gallium antimonide (GaSb), under an applied pressure of 2 GPa by SCAN (remark: doubtful: it includes the strain energy of another functional's geometry) => enthalpy relative to the R-3m phase -359.4 meV/atom
Mg3ZnS4 (Pm-3m), at 6 GPa by PBE (remark: doubtful: it includes the strain energy of another functional's geometry) => enthalpy relative to the R-3m phase -1.87 meV/atom
CuAu-ordered AlGaN2 (P-4m2, no. 115), under an applied pressure of 12 GPa by PBEsol (remark: doubtful) => enthalpy relative to the R-3m phase -133.6 meV/atom